Computed values

GGA-PBEsol gives VCo3 (space group Pm-3m) a ρ of 9.08 g/cc, a signed distance to the hull of all other phases (positive above) of 5 meV/atom and a D(EF) of 0.76 per eV per atom.
Measurements on WO3 (P21/c) find a density of 7.16 g/cm³ (specific gravity) and a cohesive energy of 2439.8 kJ/mol (atomisation enthalpy at 298 K). r²SCAN predicts that WO3 (space group Pnma) has a ρ of 7.44 g/cc, a signed distance to the hull of all other phases (positive above) of 80 meV/atom and a cohesive energy Ec of 6.36 eV atom⁻¹.
r²SCAN+rVV10 predicts that Hg4InGa7O16 (space group C2/m) has a ρ of 8.28 g/cc, a signed distance to the hull of all other phases (positive above) of 44 meV/atom and a cohesive energy Ec of 4.18 eV atom⁻¹.
In experiments on Si3N4 (P63/m), the density is 3.192 g/cm³ (β, observed density). In experiments on Si3N4 (α, P31c), the cohesive energy is 3993.2 kJ/mol. r²SCAN+rVV10 gives beta-silicon nitride a ρ of 3.21 g/cc, a signed distance to the hull of all other phases (positive above) of -517 meV/atom and a cohesive energy Ec of 6.14 eV atom⁻¹.
r²SCAN predicts that La₂Y₂O₅(O₂) (space group C2/m, monoclinic) has a ρ of 5.91 g/cc, a signed distance to the hull of all other phases (positive above) of 47 meV/atom and a cohesive energy Ec of 6.70 eV atom⁻¹.
r²SCAN gives Ta₂Ni₃Ge (space group P6₃/mmc, hexagonal) a ρ of 12.80 g/cc, a signed distance to the hull of all other phases (positive above) of 27 meV/atom, a cohesive energy Ec of 5.99 eV atom⁻¹ and a D(EF) of 0.51 per eV per atom.
r²SCAN gives HfTa₅C₄ (space group C2/m, monoclinic) a ρ of 14.31 g/cc, a signed distance to the hull of all other phases (positive above) of 107 meV/atom, a cohesive energy Ec of 8.34 eV atom⁻¹ and a D(EF) of 0.27 per eV per atom.
r²SCAN+U gives Na2FeAlO4 (space group Pc) a ρ of 3.08 g/cc and a signed distance to the hull of all other phases (positive above) of 28 meV/atom.